First-principles data

Within r²SCAN, monoclinic Al₃Ga₂In₃PN₇ in No. 8 (remark: doubtful: it includes the strain energy of another functional's geometry) is found to have an energy of mixing from In3Ga2Al3P8 and In3Ga2Al3N8 in the Cm structure of 80.06 meV/atom.